{"formula": "CO2(ads) → CO(ads) + O(ads) on the Pt(111) surface", "xc": "optB88-vdW//rev-vdW-DF2", "remark": "not checked against measurements", "energy of reaction with all species adsorbed separately [eV]": 0.21}
{"formula": "the reaction SiCl3N(CH3)2* → N(CH3)2* + SiCl3* on Ni/Si-terminated NiSi(111)", "xc": "rev-vdW-DF2", "remark": "not checked against measurements", "energy of reaction with all species adsorbed separately [eV]": -1.07}
{"formula": "fragmentation of adsorbed Mo(CO)5 into Mo(CO)4 and CO adspecies on Si-terminated Mo3Si(110)", "xc": "optB88-vdW//rev-vdW-DF2", "remark": "this method puts whole depositions too far uphill; a bond is so stretched that an adsorbate may be little more than its pieces", "energy of reaction with all species adsorbed separately [eV]": -0.97}
{"formula": "Mo(C2H5)F(ads) → Mo(C2H5)(ads) + F(ads) on the Mo(110) surface", "xc": "optB88-vdW//rev-vdW-DF2", "remark": "this method puts whole depositions too far uphill", "energy of reaction with all species adsorbed separately [eV]": 0.52}